Computed values

When Cs$_{2}$AmTe$_{3}$O$_{12}$ (space group R-3m) is calculated with r²SCAN, the magnitude of the spin contribution to the americium magnetic moment in the presence of SOC is 4.39 μ_B.
We ran r²SCAN on Hf$_{2}$RhAl$_{3}$ (space group R-3m) and found that its L* is 79, its a* is 0.00, its CIELAB yellow-blue coordinate b* is 8 and its CIE 1976 a,b chroma is 8.
We ran HSE on SrZnGe (space group P6$_{3}$/mmc) and found that its calculated E$_{gap}$ is 0.00 eV.
When Rb$_{2}$CuCr$_{4}$O$_{14}$·2H$_{2}$O (space group P-1) is calculated with r2SCAN+U, the Curie–Weiss temperature is -0.38 K.
We ran r2SCAN+rVV10 on CoPdSe4 (space group P2/m) and found that its R(450 nm) is 56 %, its R(550 nm) is 57 %, its R(633 nm) is 56 % and its R(650 nm) is 57 %.
When KAgZrTe$_{3}$ (space group P2$_{1}$/m) is calculated with r2SCAN+rVV10, the formation enthalpy is -0.95 eV atom⁻¹.
When Sc2Mg3Ag3 (space group R3m) is calculated with r²SCAN, the width of the energy range where the principal components of Re ε differ in sign is 0.00 eV and the mean ε2 over 800–2500 nm (interband only, no Drude term) is 35.
We ran r²SCAN on KBeScSe$_{3}$ (space group Cmcm) and found that its nearest-neighbour bond length d(Be–Se) is 2.22 Å, its nearest-neighbour bond length d(Sc–Se) is 2.69 Å and its nearest-neighbour bond length d(K–Se) is 3.33 Å.